r2SCAN+SOC predicts that a neutral N interstitial (N<sub>i</sub>) in LaPd<sub>6</sub>Cu<sub>6</sub> (C2/m, No. 12) (26-atom cell, chemical potentials of the pure elements) (remark: doubtful: it includes the strain energy of another functional's geometry) has an E<sub>f</sub> of 1.32 eV.
rVV10 predicts that a neutral H interstitial (H<sub>i</sub>) in BaPtBi (P-6m2, No. 187) (24-atom cell, chemical potentials of the pure elements) (remark: doubtful: it includes the strain energy of another functional's geometry) has an E<sub>f</sub> of 0.00 eV.
rev-vdW-DF2 predicts that a neutral Sn antisite on the La site (Sn<sub>La</sub>) in LaSnSe (P4/nmm, No. 129) (24-atom cell, chemical potentials of the pure elements) (remark: doubtful: it includes the strain energy of another functional's geometry) has an E<sub>f</sub> of 3.88 eV.
r²SCAN gives a neutral Ag-on-Co antisite in Ti4CoAg (P4/mmm) (24-atom cell, from the pure elements) an E<sub>f</sub> of 1.48 eV.
r2SCAN+rVV10 predicts that a neutral N monovacancy (v<sub>N</sub>) (site 4 of 6) in Hf<sub>3</sub>Ti<sub>2</sub>VN<sub>6</sub> (P3m1, No. 156) (48-atom cell, chemical potentials of the pure elements) (remark: doubtful: it includes the strain energy of another functional's geometry) has an E<sub>f</sub> of 2.65 eV.
GGA-PBEsol predicts that a neutral Ti monovacancy (V<sub>Ti</sub>) in Ti<sub>2</sub>IrAl<sub>3</sub> (P6<sub>3</sub>/mmc, No. 194) (36-atom cell, chemical potentials of the pure elements) has an E<sub>f</sub> of 2.81 eV.
optB88-vdW gives a neutral native Sn interstitial (Sn<sub>i</sub>) in Mg<sub>3</sub>Ga<sub>2</sub>SnO<sub>8</sub> (Cm, No. 8) (28-atom cell, chemical potentials of the pure elements) (remark: doubtful: it includes the strain energy of another functional's geometry) an E<sub>f</sub> of 7.45 eV.
GAM gives V_Sn⁰ in silver copper tin selenide Ag2CuSnSe4 (I-4) (32-site supercell, all Δμ = 0 relative to the elemental phases) (remark: doubtful: it includes the strain energy of another functional's geometry) an E<sub>f</sub> of 2.99 eV.